Simulation summary

formula & symmetry & case & method & result \\
\hline
FeMnTe$_2$ & P-3m1, trigonal & -0.5% strain applied along the [0001] axis & DFT-PBE & a 4.148 Å; cell parameter along the c axis 5.299 Å; density ρ 7.697 g/cm3; mean distance to the closest neighbouring atom 2.661 Å; d$_{min}$(Te–first shell) 2.673 Å; longest Te bond length in the first coordination shell 2.806 Å \\
NbTiO$_4$ & Cmmm, orthorhombic & -1.5% strain applied along the [100] axis & DFT-PBEsol & a 6.521 Å; cell parameter along the b axis 6.746 Å; cell parameter along the c axis 2.973 Å; density ρ 5.199 g/cm3; mean distance to the closest neighbouring atom 1.972 Å; d$_{min}$(Nb–first shell) 1.987 Å \\